DFT results

compound; symmetry; functional; E_mix (ref. In5GaP4Sb2 and In5GaAs4Sb2, both C222) [meV/atom]
As2 Ga1 In5 P2 Sb2; No. 5; r2SCAN+rVV10; 0.105